First-principles data

Calculations on the (10-10) surface of rhombohedral CsGeCl3 [R3m] (ending in Cl over CsGe and, on the other side, ending in 2 Cl over CsGe) with r2SCAN+rVV10 yield a mean surface energy γ of 0.18 J/m2 and a mean tensile surface stress averaged over in-plane directions of 0.1 N/m. Calculations on the (001) IrSr3LiO6 surface [C2/c] (top layer Sr, then O and, on the other side, top layer O, then LiSr) with r2SCAN yield a mean surface energy γ of 1.20 J/m2 and a mean tensile surface stress averaged over in-plane directions of -0.2 N/m. With r2SCAN, we obtain for the (100) surface of Ca3AlO [Pm-3m] (ending in CaAl over Ca2O and, on the other side, ending in Ca2O over CaAl) a mean surface energy γ of 0.78 J/m2 and a mean tensile surface stress averaged over in-plane directions of 0.5 N/m. Calculations on the (211) Sn7Ir5 surface [I4mm] (top layer Sn, then IrSn and, on the other side, top layer Sn, then IrSn2) with r2SCAN yield a mean surface energy γ of 1.16 J/m2 and a mean tensile surface stress averaged over in-plane directions of 1.5 N/m. With r2SCAN+rVV10, we obtain for the (0001) surface of Th5Bi3 [P63/mcm] (ending in 2 Th over Th3Bi3 and, on the other side, ending in Th3Bi3 over 2 Th) a mean surface energy γ of 1.10 J/m2 and a mean tensile surface stress averaged over in-plane directions of 1.2 N/m. Calculations on the (101) Ruddlesden–Popper Ru2Sr3O7 surface [I4/mmm] (top layer Sr, then O, Sr and O and, on the other side, top layer O, then Sr and O) with r2SCAN yield a mean surface energy γ of 1.21 J/m2 and a mean tensile surface stress averaged over in-plane directions of 1.6 N/m. Calculations on the (010) Ta2Bi2SrO9 surface [Aea2] (top layer SrO, then 2 O and, on the other side, top layer 2 O, then Ta) with r2SCAN yield a mean surface energy γ of 1.27 J/m2, an occupied surface-state level above the bulk VBM of 1.32 eV, a surface LUMO depth below the bulk conduction band minimum of 0.16 eV and a mean tensile surface stress averaged over in-plane directions of 3.5 N/m. Calculations on the (111) L21 SnCrRu2 surface (top layer 0.25 Cr (out of Cr), then 0.75 Ru (out of Ru) and Sn and, on the other side, top layer 0.25 Ru (out of Ru), then 0.75 Cr (out of Cr) and Ru) with r2SCAN yield a mean surface energy γ of 2.57 J/m2 and a mean tensile surface stress averaged over in-plane directions of 0.6 N/m. With r2SCAN, we obtain for the (211) filled skutterudite Ru4CeP12 surface (top layer P, then CeRu2 and, on the other side, top layer P, then P, P, P and Ru2P2) a mean surface energy γ of 1.78 J/m2 and a mean tensile surface stress averaged over in-plane directions of 0.0 N/m. Calculations on the (101) SnRu2La5 surface [I4/mcm] (top layer La, then La and Ru and, on the other side, top layer La, then Ru) with r2SCAN yield a mean surface energy γ of 0.74 J/m2 and a mean tensile surface stress averaged over in-plane directions of 0.6 N/m. With r2SCAN, we obtain for the (21-30) Mg18Ba5Si13 surface [P-62m] (top layer BaSi, then BaMg and, on the other side, top layer BaMg, then Si) a mean surface energy γ of 0.94 J/m2 and a mean tensile surface stress averaged over in-plane directions of 0.5 N/m. Calculations on the (001) CrAg6SiO8 surface [I4_1/amd] (top layer 4 Ag, then 4 O and, on the other side, top layer 4 O, then Ag) with r2SCAN yield a mean surface energy γ of 0.81 J/m2 and a mean tensile surface stress averaged over in-plane directions of 0.2 N/m. Calculations on the (0001) AlGaSbAs surface [R3m] (top layer Ga, then As and, on the other side, top layer Sb, then Al) with r2SCAN+rVV10 yield a mean surface energy γ of 1.19 J/m2 and a mean tensile surface stress averaged over in-plane directions of 1.4 N/m. Calculations on the (001) CuAg2GeS4 surface [I-4] (top layer Ag (out of AgCu), then 2 S and, on the other side, top layer Cu (out of AgCu), then 2 S) with r2SCAN yield a mean surface energy γ of 0.41 J/m2 and a mean tensile surface stress averaged over in-plane directions of -0.2 N/m. Calculations on the (001) Ga3PdCa4 surface [Pmm2] (top layer Ca, then Ga, Ga, Ca and Ca and, on the other side, top layer Ca, then Pd) with r2SCAN yield a mean surface energy γ of 0.52 J/m2 and a mean tensile surface stress averaged over in-plane directions of 0.8 N/m. With r2SCAN, we obtain for the (101) InNi2Zr2Sb surface [I-42d] (top layer Ni, then ZrSb and, on the other side, top layer ZrSb, then Ni) a mean surface energy γ of 1.95 J/m2, an occupied surface-state level above the bulk VBM of 0.30 eV and a mean tensile surface stress averaged over in-plane directions of 0.8 N/m.